First-principles data

NSc (Fm-3m, no. 225), stretched along [111], otherwise unconstrained by DFT (r2SCAN) (remark: past the first instability in r2SCAN) => volume change (at 40% tensile strain) 39.8 %, volume change (at 42.5% tensile strain) 42.7 %, volume change (at 45% tensile strain) 44.8 %